Crystal; System; Theory; Magnetic moment [μB per atom]
CdMnBr₂Cl₂; two-dimensional crystal; PBE+U; 0.83